Simulation summary

* amorphous In-Ga-Zn oxide (In:Ga:Zn = 5:1:6), 12 O atoms (those within 4 Å of the defect) at an O vacancy holding one H (charge +1; as H on metal; the missing O was bonded to 4 In; nearest metals In at 1.9 Å, In at 2.3 Å, In at 2.3 Å, In at 2.4 Å and In at 3.8 Å): DFT-r2SCAN (remark: not checked against measurements; a learned potential made the glass; without the cell's charged background, about 0.2 eV higher per unit of positive charge) mean initial-state O 1s binding-energy shift (relative to the same atoms without the defect) 0.14 eV